{"compound": "Ba2 Ca1 O3 S3 Zn3", "space_group": "R3", "method": "optB88-vdW", "theoretical band gap [eV]": 2.40}